Cd-doped γ-InSe (space group R3m), 3.12% Cd on the In sublattice, 5.3×10²⁰ cm⁻³, bulk vdW solid, neutral dopant array, site coordinated by 3 Se plus 1 In in the lower half of the layer (z), undoped-host lattice parameters from r2SCAN+rVV10, site point group 3m, SOC off; HSE06 on r²SCAN+rVV10 geometries (remark: this method missed its lab check; another form is close in energy, and other methods may prefer it); calculated Eg(charged) − Eg(neutral) for the undoped host with as many holes in jellium: -0.032 eV; increase in the optical gap ΔEg,opt (undoped host, equal hole density in jellium): 0.604 eV; hole optical mass in the jellium-doped pure host at equal carrier density: 0.517 m_e; unscreened Drude plasma frequency of the pure host with equivalent jellium-compensated hole doping: 1.19 eV
amorphous ternary oxide containing indium and gallium in a mole ratio of 2 to 1, In atom (bonded to 6 O at 2.03 to 2.54 Å), defect-free quenched configuration #7; r²SCAN with semicore states (remark: such values missed their lab check, which had only other elements; a learned potential made the glass); C_Q (e²qQ/h) of ¹¹⁵In: -376 MHz